First-principles data

Task: estimate the PBEsol result for a (101) slab of Fe2EuP2 [I4/mmm] (10.6 Å film).
Answer: E_vac − EF 4.75 eV

Task: estimate the r2SCAN result for MgGeAsP [I2_12_12_1].
Answer: volume 23.3 Å3/atom

Task: estimate the HSE06 result for a neutral Ag vacancy (4-fold site) in SrAg5Se4 [Immm] (30-atom cell).
Answer: density of states within about 0.4 eV of the Fermi energy 0.340 states/eV per atom

Task: estimate the BLYP result for Al5Co6Ti [Cmmm] (remark: doubtful: it includes the strain energy of another functional's geometry).
Answer: enthalpy of formation -0.57 eV atom⁻¹

Q: What does PBEsol give for a (001) slab of TiGdO3 [Pnma] (5.3 Å film)?
A: The γ_surf is 1.34 J/m².

Q: What does PET-OMat-S (machine-learned potential) give for CuAuPt4 [P4/mmm]?
A: The bulk modulus K is 200 GPa.

Q: What does PBEsol give for a Sr atom occupying a vanadium lattice site in B2 RuV [Pm-3m] (1 in 16)?
A: The density of states within about 0.4 eV of the Fermi energy is 1.352 states/eV per atom.

Task: estimate the r2SCAN result for a (11-20) slab of alpha-strontium uranate (7.8 Å film).
Answer: CBM depth below vacuum 2.81 eV